Calculated properties

DFT (r2SCAN) predicts that CuNiGa4S8 (P1) has a total magnetic moment per atom of 0.0 Bohr magnetons per atom.
DFT (r2SCAN) predicts that NaMnF3 (R3) has an E<sub>form</sub> of -2.9 eV atom⁻¹.